- YTaIr2Sb2 [Pmn21], (010) surface, 9.0 Å film: DFT-r2SCAN ionization potential (IP) 3.4 eV
- InSbSe3 [P3m1, No. 156], two-dimensional crystal, 3 layers: rVV10 (remark: doubtful) ionization potential (IP) 5.0 eV